Compound & Case & Functional & Net spin on all the Hf atoms [electrons] & Net spin on all the O atoms [electrons] & Net spin on all the W atoms [electrons] \\
\hline
m-HfO$_2$ & W atom occupying a Hf lattice site (W$_\text{Hf}$), net charge 0, spin quantum number 1, approx. C1 local symmetry & PBEsol on HSE06 geometries & 0.12 & 0.50 & 1.38 \\